| compound | theory | shortest C-Sc distance (adsorbate C, surface Sc) [Å] | shortest H-Sc distance (adsorbate H, surface Sc) [Å] | longest C–H bond in the adsorbed species [Å] | largest C-C bond length inside the adsorbate [Å] |
|---|---|---|---|---|---|
| CH<sub>3</sub>CHCH<sub>2</sub>(ads) on the mixed Sc–Si termination of ScSi(010) (unit cell edges c < a < b) | rev-vdW-DF2 | 2.25 | 2.26 | 1.13 | 1.52 |